Simulation summary

HSE06-D3(BJ)//r2SCAN+rVV10 predicts that the reaction Mo(MeCp)(CO)2(NO) → Mo(MeCp)(CO)(NO)* + CO (Mo(MeCp)(CO)2(NO) = dicarbonyl(methylcyclopentadienyl)(nitrosyl)molybdenum) at a full inhibitor layer of bis(dimethylamino)dimethylsilane (bound by SiMe2(NMe2)2 + H* → SiC4H12N* + C2H7N; 1.8 per nm²) on OH-terminated amorphous Al2O3 (7.2 OH nm⁻²) (in-plane cell area 1.11 nm²) (remark: not checked against measurements; one patch of a glass that a learned potential made; the slab has a lower form) has a ΔEr for forming the adsorbed products from the non-interacting reactants of 0.57 eV and an E(separated products) − E(separated reactants) of 0.75 eV.